PET-OMat-S (machine-learned potential) run on orthorhombic Ir-Zn compound Ir3Zn (Imm2, No. 44) finished: softest optical mode frequency at q = 0 (negative if unstable) = 97.00 cm⁻¹
PBEsol run on Mg5LaAg4 (P4/mmm) finished: softest optical mode frequency at q = 0 (negative if unstable) = 49.55 cm⁻¹
PET-OMAD-S (machine-learned potential) run on rhombohedral La-Pd-Ga-Al compound LaPdGaAl (R3m, No. 160) finished: softest optical mode frequency at q = 0 (negative if unstable) = 80.97 cm⁻¹
PET-OMAD-S (machine-learned potential) run on orthorhombic Mg-Pd-Au compound MgPdAu6 (Fmmm, No. 69) finished: softest optical mode frequency at q = 0 (negative if unstable) = 62.95 cm⁻¹
MACE-MPA-0 (machine-learned potential) run on monoclinic Cd5S2SeTe2 (Cm, No. 8) finished: softest optical mode frequency at q = 0 (negative if unstable) = 35.41 cm⁻¹
PBEsol run on SrLaAsS (R3m) finished: softest optical mode frequency at q = 0 (negative if unstable) = 98.84 cm⁻¹
rVV10 run on orthorhombic GaAlSe3 (gallium aluminum selenide) (Cmc21, No. 36) finished: softest optical mode frequency at q = 0 (negative if unstable) = 44.34 cm⁻¹
MACE-MPA-0 (machine-learned potential) run on tetragonal MgB2S4 (I4/m, No. 87) finished: softest optical mode frequency at q = 0 (negative if unstable) = 82.28 cm⁻¹